Simulation summary

When monoclinic Zn4Fe2O7 (space group P2_1/m, no. 11) is calculated with r2SCAN+U, the largest atomic moment is 3.71 μB, the magnetisation is 0.00 T and the lead of parallel spins over the best other order is -195 meV per magnetic atom.